Within r²SCAN+rVV10, arsenic trifluoride in R3m is found to have an average volume per atom of 16.0 Å^3/atom.
The (201) facet of Mn2PdGa8 in P4/mmm was studied in r²SCAN, where its E_surf equals 1.25 J/m2.